Simulation summary

* amorphous form of InGaZnO4, H atom (neighbours Ga at 1.77 Å (which has 3 O), In at 1.84 Å (5 O), In at 2.44 Å (5 O); nearest O at 2.32 and 2.41 Å) at an O vacancy holding one H (charge 0; as H on metal; the missing O was bonded to 3 In and 1 Ga; nearest metals Ga at 1.7 Å, In at 2.0 Å, In at 2.3 Å, In at 2.5 Å and Ga at 3.4 Å): HSE06 on r²SCAN geometries (remark: not checked against measurements; a learned potential made the glass; this form is never the stable one in HSE06) isotropic hyperfine constant A_iso of ¹H 7.2 MHz, principal ¹H hyperfine coupling constant of least magnitude 5.4 MHz, principal value of A(¹H) with the second-largest magnitude 6.0 MHz, ¹H hyperfine coupling tensor principal component (largest in magnitude) 10.2 MHz
* Ga-Zn-O in the amorphous phase (Ga:Zn at. ratio 2:1), H atom (neighbours Ga at 1.63 Å (which has 3 O), Zn at 1.92 Å (3 O); nearest O at 2.65 and 2.71 Å) at an O vacancy holding one H (charge 0; as H on metal; the missing O was bonded to 2 Ga and 1 Zn; nearest metals Zn at 1.9 Å, Ga at 2.0 Å, Ga at 2.5 Å, Ga at 2.7 Å and Ga at 3.2 Å): LAK on r²SCAN geometries (remark: not checked against measurements; a learned potential made the glass; this form is never the stable one in HSE06) isotropic hyperfine constant A_iso of ¹H 21.8 MHz, principal ¹H hyperfine coupling constant of least magnitude 18.7 MHz, principal value of A(¹H) with the second-largest magnitude 20.6 MHz, ¹H hyperfine coupling tensor principal component (largest in magnitude) 26.0 MHz
* amorphous form of In2O3, H atom (neighbours In at 1.80 Å (which has 4 O); nearest O at 2.85 and 2.94 Å) at an O vacancy holding one H (charge 0; as H on metal; the missing O was bonded to 3 In; nearest metals In at 2.1 Å, In at 2.5 Å, In at 2.5 Å, In at 3.3 Å and In at 3.6 Å): DFT-r2SCAN (remark: not checked against measurements; a learned potential made the glass; it may ionize in a larger cell; this form is never the stable one in HSE06) isotropic hyperfine constant A_iso of ¹H 35.1 MHz, principal ¹H hyperfine coupling constant of least magnitude 30.4 MHz, principal value of A(¹H) with the second-largest magnitude 30.8 MHz, ¹H hyperfine coupling tensor principal component (largest in magnitude) 44.0 MHz
* amorphous In-Ga-Zn oxide (In:Ga:Zn = 5:1:6), H atom (neighbours Zn at 1.71 Å (which has 3 O), Zn at 1.85 Å (3 O), Zn at 1.96 Å (4 O); nearest O at 2.57 and 2.59 Å; H at 1.96 Å) at an O vacancy holding two H (charge +1; as two H on metals; the missing O was bonded to 4 Zn; nearest metals Zn at 1.8 Å, Zn at 1.9 Å, Zn at 1.9 Å, Zn at 2.1 Å and Ga at 3.5 Å): HSE06 on r²SCAN geometries (remark: a learned potential made the glass; the structure isn't a minimum in HSE06; this form is never the stable one in HSE06) isotropic hyperfine constant A_iso of ¹H 427 MHz, principal ¹H hyperfine coupling constant of least magnitude 425 MHz, principal value of A(¹H) with the second-largest magnitude 428 MHz, ¹H hyperfine coupling tensor principal component (largest in magnitude) 428 MHz
* a-InGaZnO (In:Ga:Zn = 1:1:2), H atom (neighbours Zn at 1.69 Å (which has 3 O), Zn at 1.75 Å (4 O); nearest O at 2.53 and 2.77 Å) at an O vacancy holding two H (charge +1; as two H on metals; the missing O was bonded to 1 In and 3 Zn; nearest metals Zn at 1.8 Å, Zn at 2.1 Å, In at 2.1 Å, Zn at 2.6 Å and Zn at 3.5 Å): DFT-r2SCAN (remark: a learned potential made the glass; this form is never the stable one in HSE06) isotropic hyperfine constant A_iso of ¹H 364 MHz, principal ¹H hyperfine coupling constant of least magnitude 363 MHz, principal value of A(¹H) with the second-largest magnitude 363 MHz, ¹H hyperfine coupling tensor principal component (largest in magnitude) 368 MHz
* In-Zn-O in the amorphous phase (In:Zn at. ratio 1:2), H atom (neighbours Zn at 1.77 Å (which has 4 O), Zn at 1.81 Å (5 O), Zn at 1.94 Å (4 O); nearest O at 2.25 and 2.30 Å) with the most spin in its sphere at interstitial H (charge 0; as H on metal; nearest metals Zn at 1.8 Å, Zn at 1.8 Å, Zn at 1.9 Å, Zn at 2.8 Å and In at 3.2 Å): HSE06 on r²SCAN geometries (remark: a learned potential made the glass; this form is never the stable one in HSE06) isotropic hyperfine constant A_iso of ¹H 848 MHz, principal ¹H hyperfine coupling constant of least magnitude 846 MHz, principal value of A(¹H) with the second-largest magnitude 848 MHz, ¹H hyperfine coupling tensor principal component (largest in magnitude) 850 MHz
* a-InGaZnO (In:Ga:Zn = 1:3:6), H atom (neighbours Zn at 1.81 Å (which has 5 O), Zn at 1.83 Å (4 O); nearest O at 2.18 and 2.52 Å) with the most spin in its sphere at interstitial H (charge 0; as H on metal; nearest metals Zn at 1.8 Å, Zn at 1.8 Å, Ga at 2.9 Å, Ga at 2.9 Å and Zn at 3.2 Å): HSE06 on r²SCAN geometries (remark: a learned potential made the glass; the structure isn't a minimum in HSE06; this form is never the stable one in HSE06) isotropic hyperfine constant A_iso of ¹H 894 MHz, principal ¹H hyperfine coupling constant of least magnitude 891 MHz, principal value of A(¹H) with the second-largest magnitude 894 MHz, ¹H hyperfine coupling tensor principal component (largest in magnitude) 897 MHz
* Ga-Zn-O in the amorphous phase (Ga:Zn at. ratio 5:1), H atom (neighbours Ga at 1.71 Å (which has 4 O), Ga at 1.84 Å (3 O); nearest O at 2.47 and 2.60 Å) at an O vacancy holding one H (charge 0; as H on metal; the missing O was bonded to 3 Ga; nearest metals Ga at 1.7 Å, Ga at 1.9 Å, Ga at 2.1 Å, Ga at 3.4 Å and Ga at 3.5 Å): DFT-r2SCAN (remark: not checked against measurements; a learned potential made the glass; it may ionize in a larger cell; this form is never the stable one in HSE06) isotropic hyperfine constant A_iso of ¹H 157 MHz, principal ¹H hyperfine coupling constant of least magnitude 145 MHz, principal value of A(¹H) with the second-largest magnitude 147 MHz, ¹H hyperfine coupling tensor principal component (largest in magnitude) 179 MHz